First-principles data

VRh2Ni [P4/mmm], on the lattice of TiRh2Ni; WC; density of states within about 0.2 eV of the Fermi energy 1.029 states/eV per atom; average band velocity magnitude at E$_F$ 2.539 10⁵ m/s; maximum site-projected spin moment 0.000 μB